Formula & Symmetry & Case & Method & Remark & Result \\
\hline
Pt$_5$Ag & P4/mmm & neutral Pt vacancy (site 1 of 3), supercell size: 24 atoms & DFT (PBEsol) & - & electronic DOS in a window of about ±0.4 eV centered on the Fermi energy 1.087 states/eV per atom \\
LuH$_2$Br & R$\bar{3}$m & 2D form, 2-layer stack & r²SCAN+D4+SOC & - & cleavage energy E$_{cl}$ 0.20 J m-2 \\
AlB$_3$N$_4$ & P$\bar{4}$3m & Si at the B position, 1/12 substitution & mBEEF & - & substitutional energy 2.93 eV \\
InAl$_3$As$_3$Sb & P3m1 & (11$\bar{2}$0)-oriented surface, slab thickness = 6.2 Å & r2SCAN meta-GGA & - & electron affinity χ 4.35 eV \\
Ti$_2$Sn & P6$_3$/mmc & Zr at the Ti position (14-fold site), 1/24 substitution & HSE06 hybrid DFT & - & electronic DOS in a window of about ±0.4 eV centered on the Fermi energy 0.431 states/eV per atom \\
ScAgZrS4 & Imma & neutral Ag vacancy, 28-atom cell, from the pure elements & r²SCAN+rVV10 & doubtful: it includes the strain energy of another functional's geometry & defect formation energy 1.34 eV \\
silver metaborate (AgBO$_2$) & C2/c & - & HSE06+D3 & - & mean atomic volume 12.3 Å3/atom \\
V$_3$Rh$_7$ & C2/m & (110)-oriented surface, slab thickness = 14.5 Å & r²SCAN+rVV10 & - & γ$_{surf}$ 3.14 J m-2 \\
BaCuSb & P6$_3$/mmc & (11$\bar{2}$0)-oriented surface, slab thickness = 4.5 Å & HSE06 hybrid DFT & - & valence band maximum below the vacuum level 3.68 eV \\
RbCrCl$_3$ & C2/c & Bi at the Cr position (site 2 of 2), 1/8 substitution & r2SCAN meta-GGA & not the ground state; doubtful: two programs disagree under PBEsol & total spin moment per cell 29 μB \\
SrCa3FePtO8 & Amm2 & - & r2SCAN meta-GGA & - & avg. distance from Ca to its 9 NNs 2.611 Å \\
CuBO2 & I-42d & (110) surface, 15.2 Å film & TASK & - & valence band maximum below the vacuum level 4.14 eV \\